PBEsol predicts that HgCdSTe (P3m1) (uniaxial strain ε = +0.75% along [11-20]) (remark: without LO-TO splitting) has a top zone-centre optical mode of 240 cm^-1. GW (G0W0@PBE) gives ordered GeTe0.5Se0.5 (Pmc21) a computed electronic band gap of 0.78 eV. PBE+D3(BJ) predicts that ordered Cd0.5Hg0.5I2 (P-4m2) ((001)-plane biaxial strain: -0.75%) (remark: without LO-TO splitting) has a top zone-centre optical mode of 162 cm^-1. PBE predicts that TaNbWSi6 (P2) has a mean distance d_avg of the 10 nearest atoms from the W site of 2.684 Å. PBE gives Cd2SeTe (P-4m2) a K_0 of 39 GPa. PBEsol gives Li2TaNbO6 (P4mm) a ΔH_f of -2.61 eV/atom. optB86b-vdW predicts that TaTi3Si3Ge (Pm) has a computed electronic band gap of 0.00 eV. GFN1-xTB (tight binding) gives a two-dimensional structure of lead monoselenide (PbSe) an average in-plane Young's modulus of the sheet of 68.02 N/m. PBEsol gives CrMoCN (P3m1) (biaxially strained by +2% in the (0001) plane, cell otherwise fixed) a N(E_F) of 0.747 states/eV per atom, a mean Fermi velocity ⟨v_F⟩ of 2.154 10⁵ m/s, a near-E_F spin polarization of 46.69 %, a maximum atom-resolved spin moment of 0.840 μ_B, a strain energy E_s of 11.65 meV/atom and an avg. in-plane stress (+ = tension) of 8.169 GPa. revPBE predicts that a two-dimensional structure of germanium(II) sulfide (GeS) (cell parameters taken from SnS) has a computed electronic band gap of 1.65 eV. PBEsol gives ScBiFe2O6 (R3) (in the ferromagnetic phase) a lattice parameter along the a axis of 5.282 Å, a lattice constant c of 13.65 Å, a ρ_calc of 6.973 g cm⁻³ and an avg. NN distance r_NN of 1.988 Å. LAK gives Ca2AuN (Fm-3m) (at p = 5 GPa) an electron band mass of 0.18 mₑ. LDA predicts that LuTaO4 (P-4m2) has a ρ_calc of 11.00 g cm⁻³, an avg. NN distance r_NN of 2.061 Å, a lattice parameter along the a axis of 3.504 Å, a lattice constant c of 5.163 Å and a mean distance d_avg of the 4 nearest atoms from the Lu site of 2.115 Å. In experiments on LuTaO4 (phase not stated), the density is 9.75 g/cm³. PBE predicts that TiWCN (P3) (at 2.5 GPa) has a mean atomic volume of 10.8 Å³/atom. PBE+U gives Sr2Mg2MnF10 (C2/m) a lattice parameter along the a axis of 18.22 Å, a cell length b of 5.917 Å, a lattice constant c of 7.866 Å and a β (conventional cell) of 109.5 °. PET-OMat-S (machine-learned potential) gives CdHgSeTe (Pmm2) a K_0 of 38 GPa. PBE predicts that Ag2AuCl3 (P-3m1) (remark: doubtful: it includes the strain energy of another functional's geometry) has a ΔH_f of -0.22 eV/atom. EAM (force field) predicts that W4CoAg (R-3m) (remark: doubtful: it relaxed to a cell whose proportions differ from the given one's by over 8%) has a stiffness matrix element C44 of 46.83 GPa, an isotropic Poisson ratio (VRH) of 0.380, a longitudinal sound velocity v_l (polycrystalline) of 4.562 km/s, a shear sound speed (polycrystalline) of 2.008 km/s and a θ_D^el of 260.8 K. r²SCAN predicts that copper antimony disulphide (CuSbS2) (P3m1) (remark: doubtful: it includes the strain energy of another functional's geometry) has a ΔH_f of -0.06 eV/atom. Experimentally, CuSbS2 (Pnma) has a formation enthalpy of -119 kJ/mol, or -0.308 eV/atom (298 K, EMF). CHGNet 0.3.0 (machine-learned potential) predicts that BaSnO2S (P4/mmm) (at p = 10 GPa) has a mean atomic volume of 17.0 Å³/atom. rSCAN predicts that ZrTiNi2Si4 (Pm) (biaxially strained by +4.5% in the (010) plane, cell otherwise fixed) has a computed electronic band gap of 0.00 eV. PBEsol predicts that IrCo9Al2 (P-3m1) (at p = 2.5 GPa) has a net magnetic moment μ of 1.09 μB per atom. PBE0@PBE predicts that a two-dimensional structure of CdTeMoO6 has an ionization energy of 9.27 eV. r²SCAN predicts that zinc-blende gallium(III) antimonide has an isotropic Poisson ratio (VRH) of 0.246, an empirically estimated Vickers hardness of 4.815 GPa, a longitudinal sound velocity v_l (polycrystalline) of 4.146 km/s, a shear sound speed (polycrystalline) of 2.407 km/s and a θ_D^el of 259.1 K. In the lab, it shows a Poisson's ratio of 0.3 (sphalerite), a hardness of 450 kgf/mm² (zincblende), a longitudinal speed of sound of 4.3 km/s, a transverse speed of sound of 2.52 km/s and a Debye temperature of 267 K.